Computed values

* Si(001) with an overlayer of Al₂O₃, Al atom (bonded to 4 O at 1.75 to 1.85 Å; 2.8 Å from the defect's centre; 5.7 Å into the amorphous Al2O3 from the interface) at an O vacancy (charge +2; 3.8 Å into the amorphous Al2O3 from the interface) in a stack: hybrid DFT (HSE06) (remark: one small model of the interface; includes a wider rearrangement of the stack; an unsure alignment) ground-state intrinsic atomic orbital charge q_IAO of Al 1.38 e
* Al2O3 on Al0.25Ga0.75N(0001), Al atom (bonded to 3 O at 1.79 to 2.00 Å and 1 N at 1.89 Å; 2.2 Å from the defect's centre; 1.1 Å into the amorphous Al2O3 from the interface at the N face (000-1) of Al0.25Ga0.75N) at an O vacancy (charge +2; 1.7 Å into the amorphous Al2O3 from the interface at the N face (000-1) of Al0.25Ga0.75N) in a stack: hybrid DFT (HSE06) (remark: one small model of the interface; the glass has partly ordered; includes a wider rearrangement of the stack) ground-state intrinsic atomic orbital charge q_IAO of Al 1.29 e
* Si₃N₄ on polar-face Al₀.₂₅Ga₀.₇₅N, Al atom (bonded to 3 N at 1.87 to 1.88 Å and 1 Se at 2.38 Å; bonded to the added Se; 1.0 Å into the Al0.25Ga0.75N from the interface at the metal face (0001) of Al0.25Ga0.75N) at an N dangling bond (backed by two Si and one Al) with Se in place of the N (charge +1; spin moment 1 μB; 1.4 Å into the amorphous Si3N4 from the interface at the metal face (0001) of Al0.25Ga0.75N) in a stack: hybrid DFT (HSE06) (remark: one small model of the interface; its carriers may lie in a trap of the stack's own) ground-state intrinsic atomic orbital charge q_IAO of Al 0.96 e
* all-amorphous Al₂O₃-on-In₃GaZn₂O₈ stack, Al atom (bonded to 4 O at 1.72 to 1.87 Å; 2.0 Å from the defect's centre; 0.8 Å into the amorphous Al2O3 from the interface) at an O vacancy (charge +2; 0.6 Å into the amorphous In3GaZn2O8 from the interface) in a stack: hybrid DFT (HSE06) (remark: one small model of the interface; includes a wider rearrangement of the stack; atoms move off their sites) ground-state intrinsic atomic orbital charge q_IAO of Al 1.36 e
* amorphous ZrO2 on amorphous Al2O3, Al atom (bonded to 5 O at 1.78 to 1.96 Å; 3.5 Å from the defect's centre; 2.3 Å into the amorphous Al2O3 from the interface) at interstitial H (charge +1; 1.8 Å into the amorphous Al2O3 from the interface) in a stack: hybrid DFT (HSE06) (remark: one small model of the interface) ground-state intrinsic atomic orbital charge q_IAO of Al 1.32 e